Ge dangling bond back-bonded to three Ge atoms near the SiO2/Ge(001) interface, 1.1 Å into the Ge from interface 2, total charge 0, reaction: Ge• + HF → Ge-F + H by DFT (r2SCAN) (remark: one path at one site in one model; a route with other bond changes is lower; not checked against measurements) => ETS relative to neutral DB + HF(g) 1.78 eV
Sc at the Σ9 (221)[1-10] symmetric tilt grain boundary in bcc Mo, one solute atom per 0.89 nm² by DFT (r2SCAN) (remark: this method missed its lab check) => segregation energy at the preferred site with respect to the substitutional position in bulk Mo (negative = exothermic) -1.34 eV
bare monoclinic HfO2(001), surface Hf atom (bonded to 4 O, and to O of the adsorbate; 0.8 Å below the adsorbate-free surface's top heavy atom) beside intact adsorbed CO, coverage 0.95 per nm² by r2SCAN ΔSCF on r2SCAN+rVV10 geometries (remark: its lab check passed, but had no case like this; the surface is metastable, as it has a lower form; a bond of the surface opens; less sure for a transition metal in a compound) => ΔBE(Hf 4f7/2) vs. the substrate peak 0.08 eV, initial-state part of BE(Hf 4f7/2) − BE(substrate Hf 4f7/2) -0.18 eV, final-state (screening) contribution to the Hf 4f7/2 binding energy shift from the substrate line 0.26 eV
reaction Ti(N(CH3)2)* + H* → Ti* + HN(CH3)2* on Si/Ti-terminated Ti5Si3(0001) by harmonic transition-state theory on r2SCAN+rVV10//rev-vdW-DF2 (remark: the same calculation in rev-vdW-DF2 missed its lab check on barriers; run without spin, with rev-vdW-DF2's change with spin added; the program warned about an electronic state; the saddle is only one stage's, and another may be higher; DFT didn't follow the whole path) => log10 of the forward rate constant in site⁻¹ s⁻¹ at 200 °C and unit coverages -8.9, log10 of the forward rate constant in site⁻¹ s⁻¹ at 300 °C and unit coverages -5.0, log10 of the forward rate constant in site⁻¹ s⁻¹ at 400 °C and unit coverages -2.2, common logarithm of the rate constant of the back reaction in s⁻¹ per site, at 300 °C and unit coverages 10.8
pristine (-111) facet of m-ZrO2, surface Zr atom (bonded to 6 O and H; 1.4 Å below the adsorbate-free surface's top heavy atom) beside intact adsorbed SiH2(NHtBu)2, coverage 0.75 per nm² by HSE06 ΔSCF on r2SCAN+rVV10 geometries (remark: its lab check passed, but had no case like this; less sure for a transition metal in a compound) => ΔBE(Zr 3d5/2) vs. the substrate peak 0.01 eV
A-La2O3, N-on-O substitution neighboring a N-on-O substitution, charge +1, spin 1/2, on the O site with 6 La at a mean 2.73 Å and the O site with 4 La at a mean 2.39 Å, about Cs symmetry, nucleus: La with 2 N at 2.34 to 2.70 Å and 5 O at 2.35 to 3.01 Å, 2.7 Å from the atom with the most spin, mean of 2 alike by PBEsol on HSE06 geometries (remark: this charge is never the stable one; the isotropic part lacks core polarization) => ¹³⁹La isotropic hyperfine coupling constant 0.14 MHz, ¹³⁹La dipolar hyperfine term A_dip (A∥ = A_iso + 2A_dip) 5.55 MHz
wurtzite GaN (space group P63mc), Mn on Ga's site next to Si on Ga's site, charge 0, spin 5/2, about Cs symmetry, nucleus: Mn with 4 N at 2.07 to 2.13 Å, part of the defect and with the most spin by hybrid DFT (HSE06) (remark: transition-metal guests' couplings missed their lab check; the orbital term is left out, and may be large) => smallest-magnitude principal value of the ⁵⁵Mn hyperfine tensor -107 MHz, manganese-55 hyperfine tensor eigenvalue with the second-largest absolute value -107 MHz, largest-magnitude principal value of the ⁵⁵Mn hyperfine tensor -110 MHz, core contribution to the isotropic hyperfine coupling A_iso(⁵⁵Mn) -225 MHz
stibnite Sb2S3 (space group Pnma), W on Sb's site, on the 4c site with 5 S neighbours at a mean 2.70 Å, with the pure elements as reservoirs by r2SCAN+rVV10 with HSE06 band edges (remark: not checked against measurements) => formation energy with the Fermi level at midgap 0.48 eV, thermodynamically stable charge state at EF = E_VBM + Eg/2 2 e
the reaction Ru(CH3)F4* + H* → RuF4* + CH4* on Al/Ru-terminated RuAl(110) by harmonic transition-state theory on RPBE//rev-vdW-DF2 (remark: the barrier may be far too high, as the top wasn't joined to the reactant; no saddle, as the path falls straight to the products) => log10 of the forward rate constant in site⁻¹ s⁻¹ at 200 °C and unit coverages 0.5, log10 of the forward rate constant in site⁻¹ s⁻¹ at 300 °C and unit coverages 2.8, log10 of the forward rate constant in site⁻¹ s⁻¹ at 400 °C and unit coverages 4.4, common logarithm of the rate constant of the back reaction in s⁻¹ per site, at 300 °C and unit coverages -2.3
bare ruthenium (0001) substrate, band of the bend of CH bonded to two C and Ru (the 7th highest in wavenumber of 7 such; 6 modes per cell) at the reacting site after the step RuCp2 → Ru(C5H5)* + C5H5*, 1.0 nm² cell by rev-vdW-DF2 (remark: such values missed their lab check in r2SCAN+rVV10; the product may have lower forms) => harmonic vibrational frequency (intensity-weighted average) 760 1/cm
layered hexagonal GaN alloyed with Mg and W (25% and 8.33% of the cation sublattice, respectively), flat layers imposed, stress-free, one quasi-random Ga32Mg12W4N48 cell by DFT-LDA (remark: the same calculation in HSE06 missed its lab check) => computed VBM–CBM gap (counting any defect levels) 0.12 eV
SiO2/Si(001), added C atom (bonded to 1 H at 1.11 Å and 3 Si at 1.95 to 1.96 Å; 4.0 Å into the Si from the interface) at C on Si's site with added H (charge 0; spin moment 1 μB; 3.7 Å into the Si from the interface) in a stack by r2SCAN ΔSCF on HSE06 geometries (remark: atoms' shifts narrowly missed their lab check; one small model of the interface; the mean of any spin-split line) => Si-VBM-referenced C 1s binding energy Eb with single-line calibration to experiment 283.48 eV
CH3N(CH)CH adsorbed on Pt(111) by r2SCAN+rVV10//rev-vdW-DF2 (remark: the same calculation in rev-vdW-DF2 missed its lab check) => ΔEf (vs. CH4(g), NH3(g), H2(g)) 2.89 eV
Au (space group Fm-3m, cubic), substrate-free layer, 1.19 nm thick, parallel to the (111) plane, 5 atomic layers, with 6.8 F atoms/nm² adsorbed in an ordered layer on the top face by DFT (r2SCAN) => adsorbate height h_F measured from the film's topmost atom 1.56 Å, d_min(F_ads–Au) 2.21 Å
antipolar o-ZrO2 (Pbca) with 3.12% anion-site N doping compensated by V_O on 1.56% of O sites, clamped to the polar phase's (001) plane at +2% biaxial strain, in its own lowest orientation, Zr32O61N2 cell by HSE06 on r2SCAN+rVV10 geometries (remark: not checked against measurements) => relative energy with respect to the ferroelectric Pca2_1 film -13.1 meV per formula unit
Hf(C2H5)(CH3O)3···Zn(C2H5)(CH3O) product complex formed by gas-phase ligand exchange between Hf(CH3O)4 and Zn(C2H5)2, singlet by PW6B95-D3(BJ)//ωB97X-D3(BJ) (remark: not checked against measurements) => enthalpy change from the free reactants at 298 K -51.3 kJ mol⁻¹